Simulation summary

Within harmonic transition-state theory on r2SCAN+rVV10//rev-vdW-DF2, cyclo[CCH2CHCHCCH2CHCH]* → cyclo[CCH2CHCHCCHCHCH]* + H* on Rh(100) (remark: the same calculation in rev-vdW-DF2 missed its lab check on barriers) is found to have a log10 of the forward rate constant in s⁻¹ at 200 °C of 8.9, a log10 of the forward rate constant in s⁻¹ at 300 °C of 9.6, a log10 of the forward rate constant in s⁻¹ at 400 °C of 10.1 and a log10(k_rev/s⁻¹) at 300 °C, per site at unit coverages of 6.6.
decomposition of surface-bound BH2OC(CH3)(CHC(CH3)(O)) to adsorbed acetylacetonate and adsorbed BH2 on ruthenium (0001) (acac: acetylacetonate) was studied in harmonic transition-state theory on r2SCAN+rVV10//rev-vdW-DF2 (remark: the same calculation in rev-vdW-DF2 missed its lab check on barriers; a lower, chelated state may have been missed), where its log10 of the forward rate constant in s⁻¹ at 200 °C equals 1.7, its log10 of the forward rate constant in s⁻¹ at 300 °C equals 3.8 and its log10 of the forward rate constant in s⁻¹ at 400 °C equals 5.2.